Computed values

Compound, System, Method, Remark, C-H separation at the saddle point for the dissociating bond [Å], "ν‡ (magnitude of the imaginary frequency, fixed slab) [cm^-1]", Total net Bader charge of the adsorbed species in the TS geometry [e], Zero-point energy contribution to the forward activation barrier [eV]
reaction Me-amd* → CH3NC(CH2)NCH3* + H* on Al/Cu-terminated θ-CuAl2(101), "Me-amd: N,N'-dimethylacetamidinate", rev-vdW-DF2, -, 1.74, 921, -1.50, -0.22
CH2CHCH2–H bond-breaking step CH3CHCH2* → CH2CHCH2* + H* on Ni-terminated δ-Ni2Si(100) (b < a < c) with 13.4 Si nm⁻² preadsorbed, supercell area of 1.05 nm², rev-vdW-DF2, "the barrier may be too high, as the path starts above the reactants' lowest state; the surface itself rearranges", 1.39, 966, -0.67, -0.18
the reaction CH3CH2OH* → CH3CHOH* + H* on Ir(111) precovered with 1.9 (EtCp) per nm², 1.61 nm² cell, rev-vdW-DF2, -, 1.54, 791, 0.04, -0.14
CH3CH2CH2N(CH3)CH3* → CH3CHCH2N(CH3)CH3* + H* on the Al-terminated Ni2Al3(10-11) surface, -, rev-vdW-DF2, -, 1.47, 1252, -0.89, -0.20
"breakup of surface-bound CH3OH into an adsorbed CH2OH fragment and one hydrogen adatom on the scandium/silicon-terminated (010) face of ScSi (c the shortest axis, b the longest)", -, rev-vdW-DF2, -, 1.67, 993, -0.75, -0.21
reaction Ru(MeCp)2* → Ru(cyclo[C(CH2)CHCHCHCH])(MeCp)* + H* on Ru(0001) precovered with 7.5 NH per nm², supercell area of 1.59 nm², rev-vdW-DF2, the layer has a lower arrangement that the search missed, 1.53, 758, -0.21, -0.21
the reaction CH3* → CH2* + H* on Si-terminated NiSi2(111) precovered with 5.2 CH3 per nm², 1.15 nm² cell, rev-vdW-DF2, -, 1.71, 688, -1.04, -0.15
elementary step CHCHCCH(O)CH2CH2CC* + * → CHCHCCH(O)CH2CHCC* + H* on Rh(100), -, rev-vdW-DF2, -, 1.73, 832, -1.24, -0.23
CH3CH* → CH2CH* + H* on Al/Ru-terminated RuAl(110), -, rev-vdW-DF2, -, 1.56, 767, -0.66, -0.09
CH3CH2CCHCCHCH* → CH3CHCCHCCHCH* + H* on Co/Si-terminated CoSi2(110), -, rev-vdW-DF2, -, 1.67, 806, -2.34, -0.13
reaction Sc(Cp)* → Sc(cyclo[CCHCHCHCH])* + H* on Al/Sc-terminated Al3Sc(111) precovered with 6.9 Sc per nm², supercell area of 1.16 nm², rev-vdW-DF2, -, 1.49, 1036, -1.55, -0.30
HCHO(ad) → HCO(ad) + H(ad) on Mo(110) with toluene precoverage 1.1 nm⁻², supercell area of 1.75 nm², rev-vdW-DF2, -, 1.61, 965, -1.18, -0.12
elementary step CH2C(O)CHCHCHCH* + * → CH2C(O)CHCHCHC* + H* on Pt(111), -, rev-vdW-DF2, -, 1.49, 785, -0.30, -0.15
"CH3C(ads) → CH2C(ads) + H(ads) on NiSi(010) (Ni/Si termination, b < a < c)", -, rev-vdW-DF2, -, 1.54, 860, -1.46, -0.14
elementary step CH3CCH* + * → CH3CC* + H* on W(110), -, rev-vdW-DF2, -, 1.67, 1047, -1.37, -0.16
CH2CHCH* → CHCHCH* + H* on the Si-terminated Mo5Si3(110) surface, -, rev-vdW-DF2, -, 1.58, 1036, -1.56, -0.15
reaction Ti(N(CH3)2)3(Cp)* → Ti(cyclo[CCHCHCHCH])(N(CH3)2)3* + H* on Si-terminated C54-TiSi2(111), -, rev-vdW-DF2, -, 1.56, 898, -0.77, -0.16
cleavage of CHCHCHCHC* into CHCCHCHC* and H* on Al/Cu-terminated η2-CuAl(001) (setting with b shortest and a longest), -, rev-vdW-DF2, -, 1.60, 1203, -3.09, -0.25
reaction Ti(N(CH3)2)2Cl2* → Ti(CH3NCH2)(N(CH3)2)Cl2* + H* on Si/Ti-terminated Ti5Si3(0001), -, rev-vdW-DF2, "the program warned about an electronic state; the barrier may be far too high, as the path may not begin at the reactant's lowest pose; it probably has a faster way to split", 1.48, 820, -0.90, -0.17
reaction Ta(Cp)* → Ta(cyclo[CCHCHCHCH])* + H* on Si-terminated TaSi2(10-12) precovered with 11.8 Si per nm², supercell area of 1.53 nm², rev-vdW-DF2, -, 2.02, 632, 0.15, -0.20
dissociation of adsorbed CH2CCH into adsorbed CHCCH and H on Mo/Si-terminated tetragonal MoSi2(110), -, rev-vdW-DF2, -, 1.56, 814, -2.39, -0.14
reaction Co(iPr-amd)2* → Co(CH3CH(CH2)NC(CH3)NCH(CH3)CH3)(iPr-amd)* + H* on Co/Si-terminated CoSi(100) precovered with 2.6 CH3 per nm², "1.56 nm² cell, iPr-amd: N,N'-diisopropylacetamidinate", rev-vdW-DF2, -, 1.56, 900, -1.41, -0.15